Computed values

| Compound | Case | Theory | Remark | Result |
|---|---|---|---|---|
| diffusion of the pair of substitutional Ge and a vacancy on Al sites along the Σ3 (112)[1-10] symmetric tilt grain boundary in L12 Al3Sc | - | RPBE | not checked against measurements | migration barrier (along [1-10]) 1.16 eV; migration barrier (along [11-1]) 1.23 eV; migration barrier in the easiest direction minus the bulk's 0.11 eV; migration barrier in the easiest direction minus the bulk's, plus the segregation energy -0.58 eV |
| Ga-Zn-O in the amorphous phase (Ga:Zn at. ratio 1:5) | Ga atom (bonded to 4 O; 2.40 Å from the defect) at interstitial H (charge -1; as a hydroxyl; nearest metals Zn at 2.3 Å, Zn at 2.3 Å, Ga at 2.4 Å, Zn at 2.4 Å and Zn at 2.6 Å) | LAK on r²SCAN geometries | such values missed their lab check; a learned potential made the glass; it may ionize in a larger cell; metals trap two of the electrons, and in HSE06 such forms are almost never as stable as charge +1 | quadrupole coupling C_Q of ⁷¹Ga 13.2 MHz |
| reaction Al(iPr-amd)(C2H5)2* → Al(iPr-amd)(C2H5)* + C2H5* on Al-terminated Ni2Al3(10-11) | iPr-amd: N,N'-diisopropylacetamidinate | r²SCAN+rVV10//rev-vdW-DF2 | this method puts whole depositions too far uphill | reaction energy (each species adsorbed separately) -1.01 eV |
| oxygen vacancy in amorphous In–Sn–Zn–O (In:Sn:Zn = 1:1:1) | average of 3 sites, O surrounded by 2 Sn + 1 Zn, Fermi level set to the CBM, referenced to ½O₂ | DFT-HSE06 | a learned potential made the glass; not checked against measurements | formation energy (charge +2) 1.86 eV |